Simulation summary

We ran r²SCAN+rVV10 on Zr2VW2ReO16 in Pm and found that its theoretical density is 5.59 g/cm3, its ΔE vs. competing phases is 52 meV per atom and its E$_{coh}$ per atom is 6.54 eV atom⁻¹.